DFT results

monoclinic Tl2Co(SeO4)2·6H2O [P2_1/c]; r2SCAN+U; splitting between the top valence band and the next same-spin band 0.00 eV; energy offset to the valence-band maximum of the other spin channel 0.37 eV
trigonal NaBaNpBr6 [P-31c]; r2SCAN+rVV10; splitting between the top valence band and the next same-spin band 0.00 eV; energy offset to the valence-band maximum of the other spin channel 2.10 eV
Tl3Sr2NpS6 [C2/m]; r2SCAN+rVV10; splitting between the top valence band and the next same-spin band 0.23 eV
tetragonal CaCu2F6 [I4/mmm]; r²SCAN; splitting between the top valence band and the next same-spin band 0.00 eV
rhombohedral Ra2NiTe3O12 [R-3m]; r2SCAN+U; splitting between the top valence band and the next same-spin band 0.00 eV
triclinic copper(II) tantalate (CuTa2O6) [P-1]; r²SCAN; splitting between the top valence band and the next same-spin band 0.14 eV
NaCrHfO4 [Imma]; r2SCAN+U; splitting between the top valence band and the next same-spin band 0.00 eV
CuOsBr6 [C2/m]; r2SCAN+rVV10; splitting between the top valence band and the next same-spin band 0.00 eV
orthorhombic CsFeCl3·2H2O [Pcca]; r2SCAN+U; splitting between the top valence band and the next same-spin band 0.00 eV
tetragonal FrLiMnS2 [I-4m2]; r2SCAN+rVV10; splitting between the top valence band and the next same-spin band 0.53 eV
orthorhombic SrAuNpTe3 [Cmcm]; r2SCAN+rVV10; splitting between the top valence band and the next same-spin band 0.04 eV
cubic Cm2Sn2O7 [Fd-3m]; r²SCAN; splitting between the top valence band and the next same-spin band 0.13 eV
tetragonal Rb2UI5Cl [I4mm]; r2SCAN+U; splitting between the top valence band and the next same-spin band 0.00 eV
monoclinic RbOsOCl4 [C2/m]; r2SCAN+rVV10; splitting between the top valence band and the next same-spin band 0.04 eV
tetragonal Ca3Cu2O4F2 [I4/mmm]; r²SCAN; splitting between the top valence band and the next same-spin band 0.00 eV
tetragonal protactinium tetrachloride (PaCl4) [I4_1/a]; r2SCAN+rVV10; splitting between the top valence band and the next same-spin band 0.00 eV; energy offset to the valence-band maximum of the other spin channel 2.12 eV